| formula | space group | method | result |
|---|---|---|---|
| trigonal CdSnBr6 | P3, #143 | r2SCAN meta-GGA | density 4.698 g/cm3; average distance from each atom to its closest neighbor 2.613 Å; unit cell dimension a 6.835 Å; c 18.62 Å |
| orthorhombic Zn3SiO | Imma, #74 | r2SCAN meta-GGA | density 5.471 g/cm3; average distance from each atom to its closest neighbor 2.234 Å; unit cell dimension a 5.281 Å; cell length b 9.355 Å; c 5.903 Å; average of the 2 shortest interatomic distances from the Zn site 2.223 Å |